Calculated properties

compound, symmetry, case, functional, calculated band gap [eV]
TaW3, Pm-3n, +2% (110) biaxial strain, r2SCAN, 0.00